DFT results

Within r²SCAN+rVV10, Mo adatom on porous free-standing graphene lacking one six-atom ring, the 6 dangling-bond edge atoms each capped by one F (remark: this method missed its lab check; a lower state that displaces an atom of the sheet isn't counted) is found to have a maximum binding energy over all sites, relative to the free atom (positive = bound) of 0.64 eV, an E_f at the lowest-energy site (μ_Mo = bulk Mo) of 5.35 eV and an energy at the global minimum site vs. adatom on the pristine sheet of -0.34 eV.
Within rev-vdW-DF2 on r²SCAN+rVV10 geometries, one Si atom on free-standing graphene with a divacancy (remark: barely checked against measurements) is found to have an atomic binding energy at the strongest binding site (free-atom reference, exothermic positive) of 7.57 eV.
Within rev-vdW-DF2 on r²SCAN+rVV10 geometries, Cs on free-standing graphene with an N_4 divacancy (N substituting rim carbons) (remark: the same calculation in r2SCAN+rVV10 missed its lab check) is found to have a maximum binding energy over all sites, relative to the free atom (positive = bound) of 3.13 eV, an energy at the penetration transition state, referenced to the free atom of 4.57 eV, an energy at the global minimum site vs. adatom on the pristine sheet of -1.60 eV and an energy at the top of the pass-through path measured from the adatom state on the pristine monolayer of 6.10 eV.
Within RPBE on r²SCAN+rVV10 geometries, single Cr atom on freestanding 1H-phase MoSe2 monolayer with both Se atoms removed from each of two neighbouring columns (remark: the same calculation in r2SCAN+rVV10 missed its lab check) is found to have a maximum binding energy over all sites, relative to the free atom (positive = bound) of 2.62 eV, an energy at the penetration transition state, referenced to the free atom of -2.30 eV, an energy at the global minimum site vs. adatom on the pristine sheet of -1.97 eV and an energy at the top of the pass-through path measured from the adatom state on the pristine monolayer of -1.66 eV.
A pair of carbon and nitrogen interstitials in Cu in Fm-3m (supercell of 108 sites, pair distance 3.75 Å, 1 shared host neighbour, C with 6 and N with 6 neighbouring Cu) was studied in PBEsol on rescaled r²SCAN geometries (remark: not checked against measurements), where its E_bind (> 0 attractive, < 0 repulsive) equals 0.122 eV.
Within rev-vdW-DF2 on r²SCAN+rVV10 geometries, single Sc atom on freestanding pristine monolayer MoSe2 in the 1H phase (remark: the same calculation in r2SCAN+rVV10 missed its lab check; a lower state that displaces an atom of the sheet isn't counted) is found to have a maximum binding energy over all sites, relative to the free atom (positive = bound) of 1.89 eV.
one Re atom on suspended single-layer h-BN with a double vacancy was studied in rev-vdW-DF2 on r²SCAN+rVV10 geometries (remark: the same calculation in r2SCAN+rVV10 missed its lab check; a second code binds it more weakly), where its maximum binding energy over all sites, relative to the free atom (positive = bound) equals 8.71 eV and its energy at the penetration transition state, referenced to the free atom equals -7.56 eV.
Within HSE06+rVV10 on r²SCAN+rVV10 geometries, one Cu atom on a free-standing trigonal-prismatic (1H) MoSe2 monolayer missing one Se atom from its upper face (remark: the same calculation in r2SCAN+rVV10 missed its lab check) is found to have a maximum binding energy over all sites, relative to the free atom (positive = bound) of 3.22 eV, an energy at the penetration transition state, referenced to the free atom of 0.28 eV, an energy at the global minimum site vs. adatom on the pristine sheet of -1.95 eV and an energy at the top of the pass-through path measured from the adatom state on the pristine monolayer of 1.54 eV.
single Ca atom on freestanding pristine monolayer TaS2 in the 1H phase was studied in r²SCAN+rVV10 on rev-vdW-DF2 geometries (remark: this method missed its lab check; noisy, as this method makes the sheet falsely magnetic), where its maximum binding energy over all sites, relative to the free atom (positive = bound) equals 4.99 eV and its energy at the penetration transition state, referenced to the free atom equals 0.50 eV.
Within RPBE on r²SCAN+rVV10 geometries, one Bi atom on free-standing monolayer h-BN with a divacancy (remark: the same calculation in r2SCAN+rVV10 missed its lab check) is found to have a maximum binding energy over all sites, relative to the free atom (positive = bound) of 4.17 eV, an energy at the penetration transition state, referenced to the free atom of -1.46 eV, an energy at the global minimum site vs. adatom on the pristine sheet of -4.29 eV and an energy at the top of the pass-through path measured from the adatom state on the pristine monolayer of -1.58 eV.
Within RPBE on r²SCAN+rVV10 geometries, single Hf atom on freestanding 1H-phase MoS2 monolayer with both S atoms removed from each of two neighbouring columns (remark: the same calculation in r2SCAN+rVV10 missed its lab check; a lower state that displaces an atom of the sheet isn't counted) is found to have a maximum binding energy over all sites, relative to the free atom (positive = bound) of 5.88 eV and an energy at the global minimum site vs. adatom on the pristine sheet of -3.95 eV.
Within PBEsol on rescaled r²SCAN geometries, the Al-C pair (Al on Ir's site and interstitial C) in Ir in Fm-3m (108-site supercell, 2.18 Å apart, sharing 4 host neighbours, C beside 5 Ir) (remark: not checked against measurements; the interaction reaches far, so further shells and periodic images may matter) is found to have an E_bind (> 0 attractive, < 0 repulsive) of 0.019 eV.
Within r²SCAN+rVV10, one Cr atom on free-standing monolayer h-BN with a divacancy (remark: this method missed its lab check) is found to have a maximum binding energy over all sites, relative to the free atom (positive = bound) of 6.69 eV, an energy at the penetration transition state, referenced to the free atom of -6.52 eV, an E_f at the lowest-energy site (μ_Cr = bulk Cr) of -2.94 eV, a saddle-point energy for Cr permeation through the sheet, relative to bulk Cr of -2.77 eV, an energy at the global minimum site vs. adatom on the pristine sheet of -6.43 eV and an energy at the top of the pass-through path measured from the adatom state on the pristine monolayer of -6.26 eV.
Within RPBE on rescaled r²SCAN geometries, Cu on one Al site paired with F displaced from the center of a second, vacant Al site in Al in Fm-3m (supercell of 108 sites, pair distance 3.28 Å, ideal sites 3.99 Å apart, 2 shared host neighbours, F with 3 neighbouring Al) (remark: the same calculation in r2SCAN missed its lab check on indium's pairs in Cu and Ag; takes r2SCAN's k-mesh correction, which is too large for this functional; may include binding to the vacancy beside F; may not be converged with the k-mesh) is found to have an E_bind (> 0 attractive, < 0 repulsive) of 0.059 eV.
Within RPBE on r²SCAN+rVV10 geometries, lone iron atom on a free-standing one-layer 1H-WSe2 membrane with a top-side Se vacancy dimer (remark: the same calculation in r2SCAN+rVV10 missed its lab check) is found to have a maximum binding energy over all sites, relative to the free atom (positive = bound) of 3.36 eV, an energy at the penetration transition state, referenced to the free atom of -0.68 eV, an energy at the global minimum site vs. adatom on the pristine sheet of -2.53 eV and an energy at the top of the pass-through path measured from the adatom state on the pristine monolayer of 0.15 eV.
Within RPBE on r²SCAN+rVV10 geometries, single Ru atom on suspended single-layer 1T-HfS2 with one V_S in the top face (remark: the same calculation in r2SCAN+rVV10 missed its lab check; may not be converged) is found to have a maximum binding energy over all sites, relative to the free atom (positive = bound) of 4.75 eV, an energy at the penetration transition state, referenced to the free atom of -2.67 eV, an energy at the global minimum site vs. adatom on the pristine sheet of -0.78 eV and an energy at the top of the pass-through path measured from the adatom state on the pristine monolayer of 1.30 eV.